Calculated properties

| formula | symmetry | functional | N 2p PDOS per atom integrated over occupied states | VBM-referenced center of mass of the occupied N 2p partial DOS [eV] |
|---|---|---|---|---|
| RbBa2ReN4 | P21 | r2SCAN | 4.3 | -1.70 |